Simulation summary

1. RbCuH2 in C2/c, no. 15, temperature: 600, doping: 21: a constant relaxation time in r²SCAN with spin-orbit coupling CRTA Seebeck coefficient α at an n-type doping level of 10²¹ cm⁻³ and 600 K -43 μV K⁻¹, S (p-type, 10²¹ cm⁻³, 600 K, constant τ) 167 μV K⁻¹